Calculations on trigonal SrMg2N2(0001) on top of trigonal CaMg2N2(0001) with r2SCAN+rVV10 yield an ideal work of separation of 2.17 J/m², a shortest interfacial contact distance of 2.25 Å and an interfacial dipole shift of -0.129 eV.